Formula & Symmetry & Method & Remark & Magnetic moment [μB/atom] \\
\hline
triclinic Cu17O18 & P-1 & r²SCAN+U+rVV10 & - & 0.0 \\
Gd2O3 & Pbca & HSE06 & - & 0.0 \\
orthorhombic Cs5B2C4 & C222_1 & r²SCAN+rVV10 & - & 0.0 \\
tetragonal Cu2NiAl & P4/mmm & r2SCAN & - & 0.0 \\
rhombohedral V2Ag6C & R-3m & r2SCAN & - & 0.0 \\
monoclinic Pb2PtSn3O12 & P2/c & r²SCAN+rVV10 & - & 0.0 \\
HgCo12Si16O41Cl8 & Cm & r²SCAN+U+rVV10 & the magnetic order is undecided & 0.5 \\
Ta2CH & P3m1 & r2SCAN & - & 0.0 \\